{"formula": "hydroxylated anatase TiO2 (001) facet with 4.7 singly coordinated OH groups per nm²", "case": "surface Ti atom (bonded to 5 O, and to O of the adsorbate; 1.5 Å below the adsorbate-free surface's top heavy atom) beside the adsorbed product of the step O-Ti(OEt)3* + H2O → O-Ti(OH)(OEt)2* + EtOH (earlier: Ti(OEt)4 monomer binds at O-H and loses OEt as EtOH), coverage 0.78 × 10¹⁴ cm⁻²", "xc": "r2SCAN+rVV10", "remark": "the real surface's full reconstruction is left out; the product may have lower forms", "shortest Ti–O bond length [Å]": 1.81, "length of the longest titanium–oxygen bond [Å]": 2.08, "bond length between surface Ti and adsorbate O [Å]": 2.00}